rSCAN gives InSc2YN4 in I4/mmm ([110] axis strained uniaxially by +1%) a calculated smallest direct gap of 1.036 eV.
HSE06 gives CdZn3Se3Te in P3m1 a calculated smallest direct gap of 0.722 eV and a hole mass (harmonic mean over directions) of 0.323 m_e.
WC gives Ca2SSe in R-3m (-1.5% equibiaxial strain in (0001)) a calculated smallest direct gap of 2.689 eV.
DSH predicts that ReBa2AgO6 in Fm-3m has a calculated smallest direct gap of 3.105 eV.